orthorhombic ordered In0.6Al0.4P0.8Sb0.2 [No. 44] by PBEsol+D3(BJ) (remark: doubtful: it includes the strain energy of another functional's geometry) -> formation energy from the elements -0.19 eV atom⁻¹
Ag2LiAsSe4 [I-4] by SevenNet-0 (machine-learned potential) -> formation energy from the elements -0.31 eV atom⁻¹
W4C3 [R3m] by BEEF-vdW (remark: doubtful: it includes the strain energy of another functional's geometry) -> formation energy from the elements 0.14 eV atom⁻¹
monoclinic Cd2Zn4SOTe4 [No. 5] by r2SCAN -> formation energy from the elements -0.65 eV atom⁻¹
tetragonal La6CuAuGa4 [No. 139] by HSE06 -> formation energy from the elements -0.57 eV atom⁻¹
trigonal TaWSi2C4 [No. 156] by HSE06 -> formation energy from the elements 0.11 eV atom⁻¹
monoclinic K2HOCl [No. 11] by HSE06 (remark: doubtful: it includes the strain energy of another functional's geometry) -> formation energy from the elements -1.64 eV atom⁻¹
monoclinic InBPSb [No. 11] by PBEsol -> formation energy from the elements 0.23 eV atom⁻¹
cubic NbNiCuAl [No. 216] by r²SCAN-L -> formation energy from the elements -0.28 eV atom⁻¹
orthorhombic RhAs [No. 62] by optB88-vdW -> formation energy from the elements -0.37 eV atom⁻¹
tetragonal MoRh2Zn [No. 123] by vdW-DF2 -> formation energy from the elements -0.28 eV atom⁻¹
ZrGeC2 [P3m1] by SCAN+rVV10 -> formation energy from the elements 0.16 eV atom⁻¹
orthorhombic Ba2ZnO3 [No. 62] by LDA (remark: doubtful: it includes the strain energy of another functional's geometry) -> formation energy from the elements -2.65 eV atom⁻¹
orthorhombic MgSiN2 [Pna21] by r2SCAN -> formation energy from the elements -1.37 eV atom⁻¹
tetragonal Sc3Ag2Zn [No. 123] by HSE06 -> formation energy from the elements -0.33 eV atom⁻¹
tetragonal ScHfO [No. 129] by r²SCAN+rVV10 -> formation energy from the elements -2.12 eV atom⁻¹
monoclinic ordered SnS1.5Te0.5 [No. 6] by optB88-vdW -> formation energy from the elements -0.35 eV atom⁻¹
tetragonal ordered CdSe0.5Te0.5 [No. 122] by HSE06 -> formation energy from the elements -0.68 eV atom⁻¹
monoclinic RbCuAg2TeSe [No. 8] by MACE-MPA-0 (machine-learned potential) -> formation energy from the elements -0.39 eV atom⁻¹
tetragonal Rb2PoCl6 [No. 87] by PBEsol -> formation energy from the elements -1.41 eV atom⁻¹
trigonal ZrPtS2Te2 [No. 156] by rev-vdW-DF2 -> formation energy from the elements -0.98 eV atom⁻¹
MnFeS2 [P-4m2] by rVV10 (remark: doubtful) -> formation energy from the elements -0.58 eV atom⁻¹
rhombohedral RuAuF6 [No. 148] by HSE06 (remark: not the ground state) -> formation energy from the elements -1.51 eV atom⁻¹
rhombohedral ordered In0.6Al0.4As0.8Sb0.2 [No. 160] by TM -> formation energy from the elements -0.18 eV atom⁻¹
TiMoPtAl [Pmmm] by LDA (remark: doubtful: it includes the strain energy of another functional's geometry) -> formation energy from the elements -0.65 eV atom⁻¹
monoclinic Bi8PdRh3 [No. 12] by r²SCAN+D3(BJ)-ATM -> formation energy from the elements -0.16 eV atom⁻¹
Sc3InBi2O4 [Amm2] by LDA -> formation energy from the elements -2.40 eV atom⁻¹
rhombohedral ordered Al0.6Ga0.4As [No. 160] by PBEsol -> formation energy from the elements -0.39 eV atom⁻¹
trigonal ordered Mg0.25Cd0.25Hg0.5Te [No. 156] by r2SCAN -> formation energy from the elements -0.50 eV atom⁻¹
Ta2V3Ni [R-3m] by r2SCAN -> formation energy from the elements -0.16 eV atom⁻¹
LaIrAs2 [R-3m] by r2SCAN -> formation energy from the elements -1.05 eV atom⁻¹
monoclinic Zn6SSe2Te3 [No. 6] by LDA -> formation energy from the elements -0.43 eV atom⁻¹